Simulation summary

Within DFT (PBEsol), Zn on Ti's site next to a vacancy of Ti in C54 TiSi2 (space group Fddd) (in the lowest form on its migration path) (remark: not checked against measurements) is found to have a lowest eigenvalue of the elastic dipole tensor (positive for lattice expansion) of -7.1 eV, a second-largest principal component of the elastic dipole tensor (positive if the defect expands the lattice) of -0.7 eV and a maximum eigenvalue of the elastic dipole tensor Pij (positive = expansive) of 2.4 eV.